First-principles data

We ran r²SCAN on LaRh₃Si₂ (Imma) and found that its resistivity at 300 K (a) is 13 μΩ cm, its resistivity at 300 K (b) is 22 μΩ cm and its resistivity at 300 K (c) is 30 μΩ cm.
We ran r²SCAN on LaNi2Al5 (Immm) and found that its resistivity at 300 K (a) is 9.2 μΩ cm, its resistivity at 300 K (b) is 14 μΩ cm and its resistivity at 300 K (c) is 12 μΩ cm.
We ran r²SCAN on In₂NSc₂ (R3̄m) and found that its resistivity at 300 K (a) is 16 μΩ cm and its resistivity at 300 K (c) is 86 μΩ cm.
When Ru2B3 (P63/mmc) is calculated with r²SCAN, the resistivity at 300 K (a) is 4.3 μΩ cm and the resistivity at 300 K (c) is 8.3 μΩ cm.
We ran r²SCAN on Ga₃OZr₅ (P6₃/mcm) and found that its resistivity at 300 K (a) is 180 μΩ cm and its resistivity at 300 K (c) is 94 μΩ cm.
We ran PBEsol on D019 Fe₃Sn and found that its resistivity at 300 K (a) is 30 μΩ cm and its resistivity at 300 K (c) is 13 μΩ cm.
When Pt₅SbY (P4/mmm) is calculated with PBEsol with spin–orbit coupling, the resistivity at 300 K (a) is 25 μΩ cm and the resistivity at 300 K (c) is 16 μΩ cm.
When La₂O (P4/mmm) is calculated with r²SCAN, the resistivity at 300 K (a) is 60 μΩ cm and the resistivity at 300 K (c) is 53 μΩ cm.
When ScSn₂ (I4₁/amd) is calculated with PBEsol with spin–orbit coupling, the resistivity at 300 K (a) is 23 μΩ cm and the resistivity at 300 K (c) is 64 μΩ cm.
When Co8Ir (I4/mmm) is calculated with PBEsol, the resistivity at 300 K (a) is 8.4 μΩ cm and the resistivity at 300 K (c) is 8.2 μΩ cm.
We ran r²SCAN on Ni₄P₂Zr (P4₂/mnm) and found that its resistivity at 300 K (a) is 47 μΩ cm and its resistivity at 300 K (c) is 37 μΩ cm.
When Mg₂Pt (I4/mcm) is calculated with PBEsol with spin–orbit coupling, the resistivity at 300 K (a) is 8.3 μΩ cm and the resistivity at 300 K (c) is 13 μΩ cm.
When Pd₄Si₃Sr₂Zn (P4̄m2) is calculated with r²SCAN, the resistivity at 300 K (a) is 35 μΩ cm and the resistivity at 300 K (c) is 56 μΩ cm.
When CrB-type tantalum monoboride is calculated with PBEsol with spin–orbit coupling, the resistivity at 300 K (a) is 14 μΩ cm, the resistivity at 300 K (b) is 9.4 μΩ cm and the resistivity at 300 K (c) is 9.4 μΩ cm. When it is measured, the resistivity is 100 μΩ cm (293 K) and the resistivity is 100 μΩ cm (orthorhombic, 298 K).
When Mg₂PtSi (P6₃/mmc) is calculated with r²SCAN, the resistivity at 300 K (a) is 9.0 μΩ cm and the resistivity at 300 K (c) is 74 μΩ cm.
We ran r²SCAN on B₂Ru₂Sr (I4/mmm) and found that its resistivity at 300 K (a) is 41 μΩ cm and its resistivity at 300 K (c) is 330 μΩ cm.
We ran r²SCAN on GeTi₂ (P6̄2m) and found that its resistivity at 300 K (a) is 92 μΩ cm and its resistivity at 300 K (c) is 16 μΩ cm.
We ran r²SCAN on hcp magnesium and found that its resistivity at 300 K (a) is 4.4 μΩ cm and its resistivity at 300 K (c) is 3.7 μΩ cm. Measurements on it find a resistivity of 4.5 μΩ cm (hcp, in the basal plane, 293 K) and a resistivity of 3.77 μΩ cm (single crystal, along c, 291 K).
We ran r²SCAN on GeIn₂La (P4mm) and found that its resistivity at 300 K (a) is 23 μΩ cm and its resistivity at 300 K (c) is 78 μΩ cm.
We ran r²SCAN on Nb₆Zn₇ (R3̄m) and found that its resistivity at 300 K (a) is 64 μΩ cm and its resistivity at 300 K (c) is 34 μΩ cm.
When GaMnNi₂ (I4/mmm) is calculated with PBEsol, the resistivity at 300 K (a) is 8.2 μΩ cm and the resistivity at 300 K (c) is 6.2 μΩ cm. In the lab, GaMnNi2 (phase not stated) shows a resistivity of 70 μΩ cm (single crystal, commercial magnetic shape memory alloy, nominal composition).
We ran PBEsol with spin–orbit coupling on Al₄PdPt₃Sr₂ (P4̄m2) and found that its resistivity at 300 K (a) is 23 μΩ cm and its resistivity at 300 K (c) is 51 μΩ cm.
We ran PBEsol with spin–orbit coupling on CNSc₄Sn₂ (P3̄m1) and found that its resistivity at 300 K (a) is 13 μΩ cm and its resistivity at 300 K (c) is 240 μΩ cm.
We ran r²SCAN on Nb₄NiP (P4/mcc) and found that its resistivity at 300 K (a) is 88 μΩ cm and its resistivity at 300 K (c) is 52 μΩ cm.
We ran r²SCAN on GeRh₂ (Pnma) and found that its resistivity at 300 K (a) is 68 μΩ cm, its resistivity at 300 K (b) is 69 μΩ cm and its resistivity at 300 K (c) is 49 μΩ cm.
When Ga₂Ta₃ (P4/mbm) is calculated with PBEsol with spin–orbit coupling, the resistivity at 300 K (a) is 28 μΩ cm and the resistivity at 300 K (c) is 11 μΩ cm.
We ran r²SCAN on TiAl3-type Ni₃Ta and found that its resistivity at 300 K (a) is 8.9 μΩ cm and its resistivity at 300 K (c) is 12 μΩ cm.
When Co5Ge (Cmmm) is calculated with PBEsol, the resistivity at 300 K (a) is 15 μΩ cm, the resistivity at 300 K (b) is 18 μΩ cm and the resistivity at 300 K (c) is 11 μΩ cm.
We ran r²SCAN on Pd2CuZn3 (P4/mmm) and found that its resistivity at 300 K (a) is 6.2 μΩ cm and its resistivity at 300 K (c) is 5.4 μΩ cm.
We ran r²SCAN on Ba₂NaO (Cmme) and found that its resistivity at 300 K (a) is 24 μΩ cm, its resistivity at 300 K (b) is 21 μΩ cm and its resistivity at 300 K (c) is 36 μΩ cm.
When CuSiY (P6₃/mmc) is calculated with r²SCAN, the resistivity at 300 K (a) is 36 μΩ cm and the resistivity at 300 K (c) is 93 μΩ cm.
When Mo2BC (Cmcm) is calculated with r²SCAN (remark: Its bands change steeply within kT of the Fermi level, as in a semimetal, so the values depend strongly on where the functional puts the bands' edges), the resistivity at 300 K (a) is 35 μΩ cm, the resistivity at 300 K (b) is 63 μΩ cm and the resistivity at 300 K (c) is 37 μΩ cm.